When B4AlSb3As2 [Imm2] is calculated with PET-OMAD-S (machine-learned potential), the formation energy is 0.23 eV per atom.
When a sheet of SnGeSb4Te8 [C2/m] (2 layers) is calculated with LDA, the theoretical band gap is 0.35 eV.